Calculated properties

PBE0@PBE run on ordered InTe₀.₅Se₀.₂₅S₀.₂₅, nanosheet (remark: doubtful) finished: electron affinity (EA) = 3.58 eV
PBE+D3(BJ) run on Sn₂SO, nanosheet, biaxial in-plane strain ε = +1% (remark: doubtful) finished: electron affinity (EA) = 3.43 eV
PBE run on PtS2, sheet finished: electron affinity (EA) = 4.62 eV
WC run on SrGeO2, sheet (remark: doubtful: the pseudopotential, basis or grid may have caused an error) finished: electron affinity (EA) = 0.49 eV
PBE run on ordered W₀.₅Mo₀.₅SSe, nanosheet, biaxial in-plane strain ε = +1.6% finished: electron affinity (EA) = 4.11 eV
HSE06@PBE run on YCl₃, nanosheet finished: electron affinity (EA) = 2.65 eV
PBEsol run on BiSbBr6, sheet finished: electron affinity (EA) = 4.20 eV
r2SCAN run on CdI₂, nanosheet finished: electron affinity (EA) = 3.77 eV